First-principles data

Compound & Space group & Method & Density of states within about 0.2 eV of the Fermi energy [states/eV per atom] \\
\hline
Pd2Si & P-62m & GGA-PBEsol & 0.197 \\